DFT results

The (001) surface of Fe [Fm-3m] (3.4 Å film) was studied in GGA-PBEsol (remark: doubtful), where its surface energy equals 3.67 J/m². Experiment gives Fe (phase not stated) a mean surface energy of 2 J/m² (solid, at elevated temperature).
C substituting for N in Al2NP [R-3m] (1 in 7) was studied in LAK (remark: doubtful), where its density of states within about 0.4 eV of the Fermi level equals 0.142 states/eV per atom.
A (110) film of CoGa (about 12 Å thick, with Ti for the outermost Ga) was studied in GGA-PBEsol, where its density of states within about 0.2 eV of the Fermi level equals 0.829 states/eV per atom.
The (11-20) facet of GaAlN2 [P3m1, trigonal] (6.3 Å slab) was studied in GGA-PBEsol, where its mean distance to the nearest neighbour equals 1.844 Å, its distance between the film's outermost nuclei equals 4.819 Å and its shortest distance between two atoms equals 1.797 Å.
The (11-20) facet of InGaAlP3 [P3m1, trigonal] (7.9 Å slab) was studied in GGA-PBE, where its electron affinity equals 4.02 eV.
Within GGA-PBEsol, Co2Al3 [C2/m, monoclinic] is found to have a shortest distance between two atoms of 2.372 Å.
Bromine on the selenium site (Br_Se) (next to 3 Zr) in HfZrSe4 [P-3m1, trigonal] (25% Br doping, +1.5% biaxial strain in the (0001) plane) was studied in DFT-LDA, where its calculated gap between filled and empty levels equals 0.000 eV.
Within GGA-PBEsol, Al4As2PSb [Pm, monoclinic] is found to have a hole mass (harmonic mean over directions) of 0.350 m_e.
The (11-20) facet of AlBAs2 [R3m, rhombohedral] (3.7 Å slab) was studied in revPBE+D3(BJ), where its calculated band gap equals 1.51 eV.
Within PET-OMAD-S (machine-learned potential), the (010) facet of TiTaSi4 [Amm2, orthorhombic] (3.6 Å slab) is found to have a surface energy of 2.16 J/m².
Within GGA-PBE, TiSi [Cmmm, orthorhombic] is found to have a lattice constant a of 3.657 Å, a lattice constant b of 4.189 Å, a lattice constant c of 3.811 Å, a density of 4.320 g/cm³, a mean distance to the nearest neighbour of 2.641 Å and a shortest distance between two atoms of 2.641 Å. Experiment gives TiSi (orthorhombic, Pnma) a density of 4.34 g/cm³ (printed as specific gravity).
Within GGA-PBEsol, Ta substituting for Ir in IrO2 [P42/mnm] (1 in 8) is found to have a density of states within about 0.4 eV of the Fermi level of 0.405 states/eV per atom.
Within HSE, the (010) facet of SnGeSb2Te5 [Cm, monoclinic] (6.1 Å slab) is found to have an ionization energy of 4.57 eV.
Within SCAN, a neutral hafnium vacancy (V_Hf) (next to 3 C and 3 N) in Hf4CN3 [R-3m, rhombohedral] (32 atoms/cell) is found to have a density of states within about 0.4 eV of the Fermi level of 0.227 states/eV per atom.
Iron on the gallium site (Fe_Ga) (site 2 of 2) in Ga3AlAs4 [P-4m2, tetragonal] (+1% (001) epitaxial strain, dopant fraction 1/12) was studied in r2SCAN+rVV10 (remark: doubtful: it includes the strain energy of another functional's geometry), where its substitution energy equals 1.82 eV.
The (001) facet of scheelite ZrGeO4 (7.9 Å slab) was studied in HSE06@PBE, where its calculated smallest direct gap equals 5.935 eV.